Computed values

When SnBiSb2 (R-3m) is calculated with r2SCAN+rVV10, the 5s-projected local density of states at the Fermi level per eV per tin atom is 0.16, the 5p-projected local density of states at the Fermi level per eV per tin atom is 0.24, the 6s-projected local density of states at the Fermi level per eV per bismuth atom is 0.063, the 6p-projected local density of states at the Fermi level per eV per bismuth atom is 0.34, the 5s-projected local density of states at the Fermi level per eV per antimony atom is 0.035 and the 5p-projected local density of states at the Fermi level per eV per antimony atom is 0.54.